Q: What does DD-RSH-CAM give for interstitial W in Al2SbAs [P-4m2] (an ordered alloy)?
A: The r_min(W–Al), charge state q = +2 is 2.71 Å, the r_min(W–Al), charge state q = +1 is 2.65 Å and the r_min(W–Al), charge state q = 0 is 2.64 Å.